Computed values

crystal	space group	case	theory	remark	substitutional energy [eV]
LiGaSi2O6	C2/c	Sb substituting for Si, 1 in 8	AM05	doubtful: it includes the strain energy of another functional's geometry	6.46
CrMoV2	Fm-3m, No. 225	Nb_Mo, sublattice concentration 1/8	BLYP	doubtful: it includes the strain energy of another functional's geometry	0.56
BiNiF5	C2/c, No. 15	Si_Bi, sublattice concentration 1/4	HSE06	not the ground state	0.02
HfZrNbN3	P-6m2	W substituting for Hf, 1 in 8	MS-B86bl	doubtful: it includes the strain energy of another functional's geometry	3.54
reidite (ZrSiO4)	I41/a	Sb substituting for Zr, 1 in 4	HSE06	doubtful: it includes the strain energy of another functional's geometry	8.82
In3CoSc3Ge2	P31m, No. 157	As_Ge, sublattice concentration 1/6	PBEsol	-	-0.09
TaTl3S4	I-43m, No. 217	Mo_Ta, sublattice concentration 1/4	PBEsol	-	2.09
Al2GaInN4	Amm2, No. 38	O_N (next to 2 Al and 2 Ga), sublattice concentration 1/32	HSE06	-	-0.82
Ga2Pt9Nb	P4/mmm, No. 123	Si_Ga, sublattice concentration 1/4	r2SCAN	-	0.30
Mo2NbTaC2	P3m1, No. 156	W_Ta, sublattice concentration 1/4	HSE06	-	1.26
beta′-MoO3	P21/c, No. 14	In_Mo (site 1 of 2), sublattice concentration 1/8	PBEsol	-	7.95
Ba2SbTe5	I4mm	Sn substituting for Sb, 1 in 4	PET-OMat-S (machine-learned potential)	-	-0.29